Calculated properties

- trigonal TaNbSeSTe₂ (P3m1), N on the S site (N_{S}) (next to 3 Nb), 1 in 6: r2SCAN+D3(BJ) density of states within about 0.4 eV of the Fermi level 0.674 states/eV per atom
- Cs4CdAsP (R3m), (11-20) surface, 6.2 Å film: r2SCAN electron affinity 0.9 eV